Within DFT-r2SCAN, the (110) surface of zinkosite (ZnSO$_{4}$) (O-terminated, with O beneath) is found to have a surface energy of 0.47 J/m2.

Within r²SCAN+rVV10, the PbTe$_{2}$(100) surface (Pa$\bar{3}$) (Te-terminated, with Pb beneath) is found to have a surface energy of 0.28 J/m2.

Within r²SCAN+rVV10, the CsLuCdTe$_{3}$(011) surface (Cmcm) (Cd-terminated, with Te beneath) is found to have a surface energy of 0.42 J/m2.

The (001) surface of yavapaiite-type BaGe(PO4)2 (C2/m) (ending in half a plane of Ba over O) was studied in DFT-r2SCAN, where its surface energy equals 0.88 J/m2.

Within r²SCAN+rVV10, the CsGaTe$_{2}$(001) surface (C2/c) (terminated by 2 Te, with Cs beneath) is found to have a surface energy of 0.22 J/m2.

Within DFT-r2SCAN, the HoPdIn(10$\bar{1}$0) surface (P$\bar{6}$2m) (terminated by half a plane of HoPdIn, with In beneath) is found to have a surface energy of 1.33 J/m2.

the ordered NiGe$_{0.75}$Si$_{0.25}$(001) surface (P2$_{1}$/m) (Ge-terminated, with Ni, Ni and Si beneath) was studied in DFT-r2SCAN, where its surface energy equals 1.59 J/m2.

Within DFT-r2SCAN, the Ti$_{3}$O(11$\bar{2}$2) surface (P$\bar{3}$1c) (terminated by 3 Ti, with 2 O beneath) is found to have a surface energy of 1.96 J/m2.

Within DFT-r2SCAN, the (112) surface of Nb2CoSi2 (Immm) (ending in Si over Nb) is found to have a surface energy of 2.40 J/m2.

Within DFT-r2SCAN, the V$_{2}$MoFe(111) surface (Fm$\bar{3}$m) (terminated by half a plane of Fe, with V beneath) is found to have a surface energy of 3.04 J/m2.

Within DFT-r2SCAN, the (001) surface of CeRh2P2 (P4/nmm) (ending in half a plane of P over Rh) is found to have a surface energy of 1.63 J/m2.

Within DFT-r2SCAN, the Ti$_{5}$Se$_{4}$(110) surface (I4/m) (Se-terminated, with Ti beneath) is found to have a surface energy of 0.49 J/m2.

the SrPdIn$_{4}$(010) surface (Cmcm) (terminated by half a plane of In, with In beneath) was studied in DFT-r2SCAN, where its surface energy equals 0.76 J/m2.

the Ba$_{2}$GeP$_{2}$(001) surface (P2$_{1}$/c) (Ge-terminated, with Ba beneath) was studied in r²SCAN+rVV10, where its surface energy equals 0.67 J/m2.

the CaTiGeO$_{5}$(100) surface (C2/c) (O-terminated, with O and CaTiGeO beneath) was studied in DFT-r2SCAN, where its surface energy equals 0.78 J/m2.

the CsCl-type TiRh(100) surface (terminated by half a plane of Ti, with Rh beneath) was studied in DFT-r2SCAN, where its surface energy equals 2.41 J/m2.

The (101) surface of tetragonal ZrOS (P4/nmm) (ending in S over O) was studied in DFT-r2SCAN, where its surface energy equals 1.23 J/m2.

Within DFT-r2SCAN, the Nb$_{2}$AuSn(101) surface (I4/mmm) (terminated by half a plane of Sn, with Nb beneath) is found to have a surface energy of 1.95 J/m2.

Within DFT-r2SCAN, the MnFeCo$_{2}$(101) surface (P4/mmm) (terminated by half a plane of Fe, with Co beneath) is found to have a surface energy of 2.61 J/m2.

Within DFT-r2SCAN, the VAuAl(101) surface (P4/nmm) (Al-terminated, with V beneath) is found to have a surface energy of 1.69 J/m2.

the Ba$_{4}$HfAs$_{4}$(210) surface (P4$_{2}$/nmc) (terminated by Ba (out of BaAs), with As (out of BaAs), Ba (out of BaAs), As (out of BaAs), Ba (out of BaAs), Hf, As (out of BaAs) and BaAs beneath) was studied in r²SCAN+rVV10, where its surface energy equals 0.59 J/m2.

Within DFT-r2SCAN, the SmAuAl(100) surface (Pnma) (Sm-terminated, with Al beneath) is found to have a surface energy of 1.34 J/m2.

Within r²SCAN+U, the (001) surface of YCrO4 (I41/a) (ending in 2 O over YCr) is found to have a surface energy of 0.80 J/m2.

The (210) surface of KBaAsO4 (Pnma) (ending in O over O) was studied in DFT-r2SCAN, where its surface energy equals 0.52 J/m2.